First-principles data

With DD-PBE0 on HSE06 geometries, we obtain for Te on Si's site next to interstitial O in diamond cubic Si (Fd-3m) (charge +1, spin 1/2, about Cs symmetry, nucleus: Si with 3 Si at 2.32 to 2.35 Å and 1 Te at 2.68 Å, with the most spin, mean of 2 alike) (remark: probably depends on the cell's size; the isotropic part lacks core polarization) an isotropic ²⁹Si hyperfine coupling a of -22.5 MHz and an axial ²⁹Si hyperfine coupling b (A∥ = a + 2b) of -12.5 MHz.

With HSE, we obtain for Rh at an interstitial site (Rh$_{\mathrm{i}}$) in 4H-carborundum (4H polytype, charge 0, spin 1/2, about C1 symmetry, nucleus: Si with 4 C at 1.85 to 2.03 Å and 1 Rh at 2.26 Å, 1.97 Å from the atom with the most spin) (remark: the isotropic part lacks core polarization) an isotropic ²⁹Si hyperfine coupling a of 20.8 MHz and an axial ²⁹Si hyperfine coupling b (A∥ = a + 2b) of 0.53 MHz.